First-principles data

[HSE06+D3(BJ)] Hf3ZrSe3Te5 [P3m1], at 2 GPa: electronic DOS in a window of about ±0.4 eV centered on the Fermi energy = 0.170 states/eV per atom
[DFT (LDA)] PtTa2S4Se2 [C2/m], at 6 GPa: calculated band gap = 0.0 eV
[SG4] Cu4In4Se7S [Imm2], uniaxial [010] strain of -3.6%, laterally clamped: calculated band gap = 0.0 eV
[r²SCAN+D3(BJ)] GaBN2 [P-6m2]: atomic volume = 13 Å³/atom
[r²SCAN+D3(BJ)] V2WMoS8 [Imm2]: atomic volume = 18 Å³/atom
[optPBE-vdW] VNbTaO6 [P4_2nm], non-spin-polarized (remark: doubtful: it includes the strain energy of another functional's geometry): relative energy vs. FM start = 424.7 meV per V atom
[DFT (LDA)] SiH4 [I-43m]: median optical transition energy = 7.070 eV
[PET-OMAD-S (machine-learned potential)] ZrPd6Ga [Amm2], (001) biaxial strain, ε = +1.5%: strain-induced change in total energy = 6.319 meV atom⁻¹, average in-plane normal stress (+ tensile, − compressive) = 4.402 GPa